HfF₄ (100) surface, ligand transfer F* + GaCl3 → Cl* + GaFCl2, which hands Cl to a top Hf atom (originally bonded to 6 F), simulation cell with a 1.52 nm² cross-section parallel to the surface | r²SCAN+rVV10 (remark: not checked against measurements) | adsorption energy E_ads prior to reaction, with negative values for exothermic adsorption -1.37 eV | energy of reaction between the separated reactants and the separated products 0.59 eV | reaction energy from the separated reactants to the adsorbed products, before desorption -1.01 eV | product desorption energy 1.59 eV
pristine Ir(111) surface, reaction Cu(acac)2 → Cu(acac)* + acac* (dissociative adsorption), cell cross-section 1.02 nm² parallel to the surface | rev-vdW-DF2//r²SCAN+rVV10 (remark: not checked against measurements; a bond of the adsorbed molecule has already changed) | E_ads of the unreacted molecule (negative = bound) -2.64 eV
β-Ga₂O₃(010), hydroxylated, terminal OH 5.8 nm⁻², bridging OH 5.8 nm⁻², reaction OH* + HCOOH → O2CH* + H2O (surface group's replacement), cell cross-section 1.37 nm² parallel to the surface | r²SCAN+rVV10 (remark: not checked against measurements) | E_ads of the unreacted molecule (negative = bound) -1.18 eV | E(separated products) − E(separated reactants) -0.46 eV | best-site reaction energy including product desorption, from separated reactants to separated products (best of the sites found) -0.57 eV | reaction energy from separated reactants to adsorbed products, before desorption -1.23 eV | desorption energy of the gaseous product 0.77 eV
slab of Ge(111) whose top-layer atoms are each capped with one H, etch step (*Ge)SiH3 + H2O(g) → *GeH + SiH3(OH)(g) (H2O breaking the last Si-Ge back bond), computational cell spanning 1.25 nm² in the surface plane | rev-vdW-DF2//r²SCAN+rVV10 (remark: not checked against measurements) | adsorption energy ΔE_ads of the unreacted species (more negative = more strongly bound) -0.13 eV | net energy change from isolated reactants to isolated products -0.27 eV | reaction energy from separated reactants to adsorbed products -0.48 eV | desorption energy of the gas-phase product 0.21 eV
amorphous SiO₂ with a surface concentration of 1.4 free –OH sites/nm², etch step (*O)3Si(OH) + HF(g) → (*O)2SiF(OH) + *OH (HF breaking the Si-O back bond, with a neighbouring group of the surface as the proton's relay), four-coordinate Si site, Si-O = 1.62/1.64/1.64/1.66 Å in the initial state, 1.64 Å bond dissociates, 1.45 nm² periodic cell | RPBE//r²SCAN+rVV10 (remark: not checked against measurements; one patch of a glass that a learned potential made; one site of one small amorphous model; the surface is metastable, as it has a lower form) | adsorption energy ΔE_ads of the unreacted species (more negative = more strongly bound) -0.18 eV | net energy change from non-interacting reactants to product at the preferred site among those tested -1.68 eV
amorphous-phase AlOF, ligand transfer F* + CCl4 → Cl* + CFCl3, which hands Cl to a top Al atom (originally bonded to 4 F and 2 O), simulation cell with a 1.39 nm² cross-section parallel to the surface | rev-vdW-DF2//r²SCAN+rVV10 (remark: not checked against measurements; one site of one small amorphous model; the starting site has a lower form) | adsorption energy E_ads prior to reaction, with negative values for exothermic adsorption -0.44 eV | energy of reaction between the separated reactants and the separated products 0.16 eV | reaction energy from the separated reactants to the adsorbed products, before desorption 0.73 eV
clean AlSb(110), reaction Si2H6(g) → SiH3* + SiH3* (dissociative adsorption; SiH3 goes to the Sb atom and SiH3 to the Al atom) at two bonded surface atoms (bare Al and bare Sb), 1.61 nm² cell | HSE06-D3(BJ)//r²SCAN+rVV10 (remark: not checked against measurements) | E_ads of the unreacted molecule (negative = bound) -0.92 eV | energy of the product relative to the separated reactants -1.17 eV
clean (1̄11) face of m-HfO₂, reaction MeOH → OMe* + H* (dissociative adsorption), calculated in a cell of 1.31 square nanometers | HSE06-D3(BJ)//r²SCAN+rVV10 (remark: not checked against measurements) | binding energy of the reactant to the surface (negative if bound) -1.48 eV | energy of reaction from isolated reactants to product -1.52 eV
Si(111) whose top-layer Si atoms each carry one H, etch step Br2(g) → Br (on a further H) + Br (on a further Si), with the surface's Si-Si and Si-H parted, which frees HBr, with the surface's Si-H formed (the first reaction of Br2 near the Si-Si back bond of (*Si)2SiBr2; once the site has reacted with 1 HBr), simulation cell with a 1.15 nm² cross-section parallel to the surface | HSE06-D3(BJ)//r²SCAN+rVV10 (remark: not checked against measurements) | adsorption energy E_ads prior to reaction, with negative values for exothermic adsorption -0.46 eV | E(product) − E(separated reactants) -0.18 eV
pristine Rh(111) surface, reaction RuCp2 → Ru(C5H5)* + C5H5* (dissociative adsorption), cell cross-section 0.99 nm² parallel to the surface | RPBE//r²SCAN+rVV10 (remark: not checked against measurements; its electronic state is in doubt; r2SCAN+rVV10's magnetism here may be an artefact) | E_ads of the unreacted molecule (negative = bound) 0.70 eV
bare In0.5Ga0.5As(110), etch step *GaBr2 + Br2(g) → *GaBr2-Br + Br (on 1 As), where Br is shared with In (Br2 splitting its Br-Br bond; once the site has reacted with 2 Br2), 1.46 nm² cell | ωB97M-V//r²SCAN+rVV10 (remark: not checked against measurements; the alloy is an ordered stand-in; the reference surface relaxed to a lower form) | adsorption energy E_ads prior to reaction, with negative values for exothermic adsorption -0.14 eV | E(product) − E(separated reactants) -2.50 eV
hydroxylated wurtzite ZnO(0001), OH_br density = 5.6 nm⁻² (br = bridging), reaction O-H* + In(acac)3 → O-In(acac)2* + Hacac (first ligand exchange), cell cross-section 1.08 nm² parallel to the surface | rev-vdW-DF2//r²SCAN+rVV10 (remark: not checked against measurements; a bond of the adsorbed molecule has already changed; the polar slab has an unscreened field) | E_ads of the unreacted molecule (negative = bound) -2.19 eV
β-Si3N4(10-10) with 4.5 NH2 and 4.5 NH per nm², etch step (*N)2SiF2 + H2O(g) → (*N)SiF2(OH) + *NH (H2O breaking the Si-N back bond; once the site has reacted with 1 HF), 1.32 nm² cell | RPBE//r²SCAN+rVV10 (remark: not checked against measurements) | adsorption energy ΔE_ads of the unreacted species (more negative = more strongly bound) -0.29 eV | E(product) − E(separated reactants) 0.16 eV
Si₀.₅Ge₀.₅(100)-p(2×2) buckled-dimer surface, no adsorbates, etch step PF3(g) → F (on 1 Si) + PF2 (on 1 Ge) (PF3 breaking its P-F bond), computational cell spanning 1.22 nm² in the surface plane | rev-vdW-DF2//r²SCAN+rVV10 (remark: not checked against measurements; one random arrangement of the alloy) | adsorption energy ΔE_ads of the unreacted species (more negative = more strongly bound) -0.66 eV | E(product) − E(separated reactants) -1.27 eV
bare α-Al2O3(0001), reaction SiCl4 → SiCl3* + Cl* (dissociative adsorption), calculated in a cell of 1.37 square nanometers | HSE06-D3(BJ)//r²SCAN+rVV10 (remark: not checked against measurements) | binding energy of the reactant to the surface (negative if bound) -0.89 eV | energy of reaction from isolated reactants to product -2.08 eV | ΔE from isolated reactants to the product in its lowest-energy configuration found -2.45 eV
pristine hexagonal La₂O₃(0001), ligand transfer O* + SOCl2 → O-SOCl* + Cl*, which hands Cl to a top La atom (originally bonded to 6 O), simulation cell with a 1.20 nm² cross-section parallel to the surface | ωB97M-V//r²SCAN+rVV10 (remark: not checked against measurements) | adsorption energy E_ads prior to reaction, with negative values for exothermic adsorption -0.86 eV | E(product) − E(separated reactants) -2.56 eV
uncovered monoclinic WO₃ (001), etch step NF3(g) → F (on 1 W) + NF2 (on 1 O) (NF3 breaking its N-F bond), simulation cell with a 1.08 nm² cross-section parallel to the surface | rev-vdW-DF2//r²SCAN+rVV10 (remark: not checked against measurements) | adsorption energy E_ads prior to reaction, with negative values for exothermic adsorption -0.31 eV | E(product) − E(separated reactants) -0.54 eV
bare Au(111), reaction Ti(NMe2)4 → Ti(NMe2)3* + NMe2* (dissociative adsorption), 1.16 nm² cell | RPBE//r²SCAN+rVV10 (remark: not checked against measurements) | E_ads of the unreacted molecule (negative = bound) 1.70 eV | energy of the product relative to the separated reactants 2.24 eV | product energy referenced to the separated reactants, at the energetically preferred site found 2.23 eV
LiF(100), ligand transfer F* + PCl3 → Cl* + PFCl2, which hands Cl to a top Li atom (originally bonded to 5 F), 1.18 nm² cell | ωB97M-V//r²SCAN+rVV10 (remark: not checked against measurements) | adsorption energy E_ads prior to reaction, with negative values for exothermic adsorption -0.43 eV | net reaction energy including product desorption, relative to the separated reactants, for the lowest-energy surface form found -0.09 eV
InN(0001)-(2×2):H with N adatoms, reaction GeH4(g) + H* → GeH3* + H2(g) (exchange with a surface group; the molecule's H atom bonds to the surface group's H atom, and the rest of the molecule stays on the surface) at a surface N adatom, cell cross-section 1.30 nm² parallel to the surface | RPBE//r²SCAN+rVV10 (remark: not checked against measurements) | E_ads of the unreacted molecule (negative = bound) 0.21 eV | E(separated products) − E(separated reactants) 0.26 eV | reaction energy from separated reactants to adsorbed products, before desorption 0.31 eV | desorption energy of the gaseous product -0.06 eV
4H-SiC(0001) with a monolayer of H (one on each outermost Si atom), etch step (*C)3Si• + C2F6(g) → (*C)3SiF + CF3(CF2)(g) (the dangling bond taking F from C2F6), computational cell spanning 0.98 nm² in the surface plane | rev-vdW-DF2//r²SCAN+rVV10 (remark: not checked against measurements; on the hexagonally stacked one of this polytype's two terraces) | adsorption energy ΔE_ads of the unreacted species (more negative = more strongly bound) -0.19 eV | net energy change from isolated reactants to isolated products -1.17 eV | reaction energy from separated reactants to adsorbed products -1.40 eV | desorption energy of the gas-phase product 0.23 eV
otherwise H-passivated Ge(001)-2×1 surface, reaction SiH3Cl(g) → SiH3* + Cl* (dissociative adsorption; SiH3 goes to the Ge atom and Cl to the Sn atom) at neighbouring atoms of two dimers in one row (bare Ge and bare Sn), cell cross-section 2.56 nm² parallel to the surface | RPBE//r²SCAN+rVV10 (remark: not checked against measurements) | E_ads of the unreacted molecule (negative = bound) 0.14 eV | energy of the product relative to the separated reactants -0.87 eV
clean GaN(0001)-2×2 with Ga adatoms, reaction NH2N(CH3)2(g) → NH2* + N(CH3)2* (dissociative adsorption; NH2 goes to the Ga rest atom and N(CH3)2 to the Ga adatom) at an adatom and the nearest rest atom (bare Ga and bare Ga), 1.05 nm² cell | RPBE//r²SCAN+rVV10 (remark: not checked against measurements) | E_ads of the unreacted molecule (negative = bound) -0.41 eV | energy of the product relative to the separated reactants -2.61 eV
InAs(110) surface without adsorbates, reaction Si2H6(g) → SiH3* + SiH3* (dissociative adsorption; SiH3 goes to the In atom and SiH3 to the As atom) at two bonded surface atoms (bare In and bare As), cell cross-section 1.57 nm² parallel to the surface | ωB97M-V//r²SCAN+rVV10 (remark: not checked against measurements) | E_ads of the unreacted molecule (negative = bound) -0.65 eV | energy of the product relative to the separated reactants -1.06 eV